Computed values

According to HSE06 at r2SCAN's lattice, a boron dopant on an arsenic site (BAs) in ZB gallium arsenide (tetrahedral Td center with net charge -2) has a mean distance from B to 4 Ga neighbours (for the defect's B, 64-site cell, one k-point) of 2.087 Å.